Simulation summary

Task: estimate the DD-PBE0 on HSE06 geometries result for Zn on Si's site next to interstitial F in diamond cubic Si (space group Fd-3m) (charge +1, spin 1, about Cs symmetry, nucleus: Si with 3 Si at 2.32 to 2.34 Å and 1 Zn at 2.44 Å, with the most spin) (remark: the ground state is unsure; not fully relaxed; sensitive to the k-mesh).
Answer: atomic spin population (Voronoi partitioning) 0.215 electrons